KIr$_4$GaAl$_2$Ge [P4/nmm, #129] by r2SCAN+rVV10 => density 11.00 g/cm³, energy above competing phases 41 meV/atom, cohesive energy 5.72 eV/atom, states at Fermi level 0.23 per eV per atom
LiBaSb [P6$_3$/mmc, #194] by r2SCAN+rVV10 => density 4.66 g/cm³, energy above competing phases -69 meV/atom, cohesive energy 3.36 eV/atom
Y2(O2)3 [P-1] by r2SCAN => density 5.04 g/cm³, energy above competing phases 173 meV/atom, cohesive energy 5.42 eV/atom
CsTa24Si6Te24 [P4/m] by r2SCAN+rVV10 => density 8.13 g/cm³, energy above competing phases 7 meV/atom, cohesive energy 5.87 eV/atom, states at Fermi level 0.12 per eV per atom
MoTcGe$_2$Si$_2$ [P2$_1$/c, #14] by r2SCAN => density 7.48 g/cm³, energy above competing phases 55 meV/atom, cohesive energy 5.13 eV/atom, states at Fermi level 0.24 per eV per atom
NbSiSb [P4/nmm, #129] by r2SCAN => density 7.34 g/cm³, energy above competing phases -26 meV/atom, cohesive energy 4.99 eV/atom, states at Fermi level 0.16 per eV per atom
LaWSbO6 [P21/c] by PBEsol => density 6.90 g/cm³, energy above competing phases 73 meV/atom
chalcostibite copper antimony disulphide by rev-vdW-DF2 => density 4.96 g/cm³, energy above competing phases 0 meV/atom; vs measured: density = 5.01 g/cm³ (chalcostibite, calculated from X-ray cell)
thallium(I) metaborate [P-1, #2] by r2SCAN => density 6.06 g/cm³, energy above competing phases 33 meV/atom, cohesive energy 5.43 eV/atom
NaCrAs [P4/nmm] by r2SCAN+rVV10 => density 4.30 g/cm³, energy above competing phases -3 meV/atom, cohesive energy 3.07 eV/atom, states at Fermi level 0.50 per eV per atom
Sr$_3$SnO [P6$_3$/mmc, #194] by r2SCAN+rVV10 => density 4.85 g/cm³, energy above competing phases 15 meV/atom, cohesive energy 4.14 eV/atom; vs measured: Sr3SnO (perovskite type, Pm-3m): density = 4.78 g/cm³
NaMgSbO4 [Pbcn] by r2SCAN => density 4.68 g/cm³, cohesive energy 4.49 eV/atom
zinc pyroarsenate [Fdd2, #43] by r2SCAN => density 4.85 g/cm³, energy above competing phases 3 meV/atom, cohesive energy 4.08 eV/atom
Sc$_2$GeSe [P6$_3$/mmc, #194] by r2SCAN => density 4.76 g/cm³, energy above competing phases 20 meV/atom, cohesive energy 5.03 eV/atom, states at Fermi level 0.16 per eV per atom
bismuthinite (bismuth sulphide) [Pnma, #62] by r2SCAN+D4 => density 6.75 g/cm³, energy above competing phases -83 meV/atom; vs measured: density = 6.73 g/cm³
CsPd$_4$As$_2$ [Cmmm, #65] by r2SCAN => density 7.61 g/cm³, energy above competing phases 13 meV/atom, cohesive energy 3.70 eV/atom, states at Fermi level 0.64 per eV per atom
Ag$_2$MnTeO$_6$ [R3, #146] by r2SCAN+U+rVV10 => density 6.53 g/cm³
Fe$_2$Ga$_5$Si [Pnnm, #58] by r2SCAN => density 6.64 g/cm³, energy above competing phases 64 meV/atom, cohesive energy 3.59 eV/atom, states at Fermi level 0.14 per eV per atom
AgCu$_2$O$_4$ [P2$_1$/c, #14] by r2SCAN => density 6.14 g/cm³, energy above competing phases 91 meV/atom, cohesive energy 3.57 eV/atom, states at Fermi level 0.23 per eV per atom
orthorhombic silicon(IV) selenide by r2SCAN+rVV10 => density 3.68 g/cm³, energy above competing phases 15 meV/atom, cohesive energy 3.90 eV/atom; vs measured: density = 3.65 g/cm³; SiSe2 (phase not stated): cohesive energy = 3.61 eV per atom (heats of formation)
Mg$_3$Be$_{10}$N$_8$ [P-3m1, #164] by r2SCAN => density 2.87 g/cm³, cohesive energy 4.90 eV/atom
LiTlCu$_2$Cd$_2$In$_2$S$_8$ [Pmm2, #25] by r2SCAN+rVV10 => density 4.83 g/cm³, energy above competing phases 41 meV/atom, cohesive energy 3.49 eV/atom
FeNi$_2$ [Immm, #71] by r2SCAN => density 8.76 g/cm³, energy above competing phases 37 meV/atom, cohesive energy 4.74 eV/atom, states at Fermi level 0.63 per eV per atom; vs measured: FeNi2 (awaruite, Pm-3m): density = 8.1 g/cm³ (natural mineral, specific gravity, minor Co, S and SiO2)
Zr8C2O [C2/m] by r2SCAN => density 6.40 g/cm³, energy above competing phases 62 meV/atom, cohesive energy 6.68 eV/atom, states at Fermi level 0.48 per eV per atom
CsCo$_3$Ge$_4$ [R-3m, #166] by r2SCAN+rVV10 => density 5.39 g/cm³, energy above competing phases 119 meV/atom, cohesive energy 4.06 eV/atom, states at Fermi level 0.72 per eV per atom
Si$_{16}$BC$_{14}$N [I-42m, #121] by r2SCAN => density 3.20 g/cm³, energy above competing phases 53 meV/atom, cohesive energy 6.30 eV/atom
Fe$_3$InTe$_3$ [P2$_1$/m, #11] by r2SCAN => density 6.79 g/cm³, energy above competing phases 132 meV/atom, cohesive energy 3.40 eV/atom, states at Fermi level 0.60 per eV per atom
Ni3CoTe8 [Pmma] by r2SCAN => density 6.95 g/cm³, energy above competing phases 15 meV/atom, cohesive energy 3.27 eV/atom, states at Fermi level 0.41 per eV per atom
L21 Ru$_2$TiAl by r2SCAN => density 8.30 g/cm³, energy above competing phases -3 meV/atom, cohesive energy 6.05 eV/atom, states at Fermi level 0.88 per eV per atom
Li$_2$MgHfO$_4$ [P-4m2, #115] by r2SCAN => density 5.90 g/cm³, energy above competing phases 12 meV/atom, cohesive energy 5.81 eV/atom
CdMo$_4$S$_8$ [P6$_3$/mmc, #194] by r2SCAN => density 3.97 g/cm³, energy above competing phases 92 meV/atom, cohesive energy 4.46 eV/atom
MgZnAs2 [Pca21] by r2SCAN => density 4.81 g/cm³, energy above competing phases 83 meV/atom, cohesive energy 2.61 eV/atom